* SiSn (space group Fm-3m): GGA-PBEsol D(E) averaged from about 0.2 eV below to about 0.2 eV above EF 0.524 states/eV per atom, mean Fermi velocity ⟨vF⟩ 12.92 10⁵ m/s, structural energy difference relative to the Cm form 143.0 meV atom⁻¹
* epsilon-Hf3N2: GGA-PBE D(E) averaged from about 0.2 eV below to about 0.2 eV above EF 0.314 states/eV per atom
* Al4Ni4CoMn (space group P4mm): SevenNet-0 (machine-learned potential) minimum optical phonon frequency ω_min at the Γ point (imaginary modes negative) 68.23 cm⁻¹
* Ti (space group Im-3m): vdW-DF-cx (remark: doubtful: the cell is unstable against strain in DFT) elastic stiffness constant C11 99.25 GPa, elastic stiffness constant C12 118.8 GPa, elastic stiffness constant C44 38.90 GPa
* MoHfCN (space group R3m): optB88-vdW (remark: doubtful: it includes the strain energy of another functional's geometry) formation enthalpy -1.01 eV atom⁻¹
* GaScN2 (space group R-3m): GGA-PBEsol lattice parameter a 3.109 Å, unit cell dimension c 14.77 Å, ρ_calc 5.750 g/cm^3, mean distance to the closest neighbouring atom 2.163 Å
* CuO (space group P63/mmc), under 1 GPa: GGA-PBE (remark: doubtful) D(E) averaged from about 0.4 eV below to about 0.4 eV above EF 0.869 states/eV per atom
* Ti2SnPb3O9 (space group P4/mmm): PBEsol0 computed electronic band gap 3.59 eV
* AlGaO3 (space group Cm), under biaxial strain of +1.5% in the (100) plane, other dimensions fixed: GGA-PBEsol hole conductivity effective mass (directional harmonic mean) 3.760 m₀, energy relative to the unstrained structure 5.432 meV atom⁻¹, avg. in-plane stress (+ = tension) 6.060 GPa
* ZrTiS2Se2 (space group P3m1): LDA (remark: doubtful) elastic stiffness constant C44 14.71 GPa, VRH Poisson's ratio 0.261
* InGa3NSb3 (space group R3m): r²SCAN D(E) averaged from about 0.2 eV below to about 0.2 eV above EF 0.360 states/eV per atom
* W4S3Se4Te (space group Cm): GFN1-xTB (tight binding) (remark: doubtful: it relaxed to a cell whose proportions differ from the given one's by over 8%) hole conductivity effective mass (directional harmonic mean) 0.760 m₀
* HfZr7N8 (space group I4/mmm): PET-OMat-S (machine-learned potential) elastic stiffness constant C44 101.2 GPa
* KLaZr2O6 (space group I-42m), -1.2% biaxial strain in the (001) plane: LAK electron band mass 1.25 m₀
* GaInN2 (space group P3m1): GGA-PBE arithmetic mean of the Voigt and Reuss shear moduli 69.45 GPa, modulus of elasticity (Hill average) 178.6 GPa, elastic stiffness constant C11 231.5 GPa, elastic stiffness constant C12 93.09 GPa, elastic stiffness constant C13 79.41 GPa
* Cu3LaBa2O6 (space group P4/mmm), in the Ba2LaAg3O6 lattice: GGA-PBEsol mean distance to the closest neighbouring atom 2.174 Å, average distance from the Cu site to its first coordination shell 1.996 Å
* Bi3Na (space group Pm-3m): GGA-PBEsol V/N 29.1 Å3/atom
* Zn2SSe (space group P-4m2), uniaxially strained by +1.2% along [001]: GGA-PBE (remark: without LO-TO splitting) maximum zone-center phonon frequency (no LO-TO splitting) 269 cm⁻¹
* CsCl-type RuTi: r²SCAN D(E) averaged from about 0.2 eV below to about 0.2 eV above EF 0.237 states/eV per atom, mean Fermi velocity ⟨vF⟩ 6.662 10⁵ m/s, ħω_p (directional average) 4.658 eV, (ρλ)_avg over directions 16.88 10⁻¹⁶ Ω m²
* CuCl2 (space group P4/mmm): r2SCAN+D4 (remark: doubtful) D(E) averaged from about 0.2 eV below to about 0.2 eV above EF 0.478 states/eV per atom
* NiMoGe4 (space group R-3m): PET-OMat-S (machine-learned potential) formation enthalpy 0.07 eV atom⁻¹
* Pt2CoFe (space group I-4m2): r²SCAN computed electronic band gap 0.00 eV
* NaFeSn2O6 (space group C2/c), spins alternating (001) planes: LDA highest spin magnetic moment among all atomic sites 3.811 Bohr magnetons
* InAlSb2 (space group Ima2): LDA energy per atom referenced to the P-4m2 atomic arrangement 2.995 meV atom⁻¹
* AlGaAsSb (space group P3m1): optB88-vdW (remark: without LO-TO splitting) maximum zone-center phonon frequency (no LO-TO splitting) 311 cm⁻¹
* MgCdGa2Al2O8 (space group Imm2), -1% uniaxial strain along [100]: CHGNet 0.3.0 (machine-learned potential) V/N 10.8 Å3/atom
* Sn3HfSe6S2, two-dimensional crystal: GGA-PBE hole conductivity effective mass (directional harmonic mean) 0.449 m₀
* MnLi2F4 (space group Cmmm), +2% biaxial strain parallel to (001): GGA-PBEsol V/N 11.4 Å3/atom
* InSc4Al2N7 (space group I4mm): GGA-PBE ρ_calc 4.801 g/cm^3, mean distance to the closest neighbouring atom 2.119 Å, lattice parameter a 3.163 Å, unit cell dimension c 30.88 Å, mean distance d_avg of the 6 nearest atoms from the In site 2.258 Å
* ReO3-type WO3, -4.5% axial strain along [001] at fixed cross-section: HSE06@PBE computed minimum direct band gap 3.188 eV; vs expt.: unstrained WO3 (P21/c): smallest direct gap = 3.5 eV (direct optical gap, photoelectrochemical)
* Cu2WS4, sheet, +4% biaxial strain in its plane: rev-vdW-DF2 energy relative to the unstrained structure 23.25 meV atom⁻¹, average in-plane stress σ2D (+ tensile, − compressive) 2.015 N/m
* Ta2ZrHfSi4 (space group Pm): LDA mean distance d_avg of the 7 nearest atoms from the Ta site 2.636 Å